DFT results

With DFT-r2SCAN, we obtain for Ag5Co [Cmmm] (at the lattice parameters of PtAg5) a lowest q = 0 optical phonon frequency ν_opt (minus sign if imaginary) of 88.53 cm⁻¹. Calculations on GaNaBr3 [C2/m] with DFT-PBEsol (remark: doubtful) yield an orientationally averaged effective hole mass (harmonic average) of 1.534 m₀. Calculations on Ga2B4As3Sb3 [P3m1] with DFT-PBEsol yield a calculated VBM–CBM gap of 0.16 eV. With DFT (LDA), we obtain for Ga2YLa [Amm2] a formation energy from the elements of -0.64 eV per atom. Calculations on Ti3Pt3Ge2C [I-4m2] with DFT-HSE06 yield an atomic volume of 16.3 Å³ per atom. With DFT-r2SCAN, we obtain for Pb2AuNi [P-3m1] ((10-10) biaxial strain, ε = -1.2%) a unit-cell edge length c of 5.243 Å, a crystallographic density Dx of 12.86 g/cm3, an avg. NN distance rNN of 2.684 Å, a shortest Pb–X distance (X in the first shell) of 2.747 Å, a longest Pb bond length in the first coordination shell of 2.934 Å and a lattice strain perpendicular to the (10-10) planes of 1.415 %. Calculations on RhNaF6 [R-3] with CHGNet 0.3.0 (machine-learned potential) yield an atomic volume of 15.1 Å³ per atom. With PET-MAD-S 1.6 (machine-learned potential), we obtain for GaOsMoLi [F-43m] (at the lattice parameters of LiMoOsAl) a lowest q = 0 optical phonon frequency ν_opt (minus sign if imaginary) of 176.7 cm⁻¹.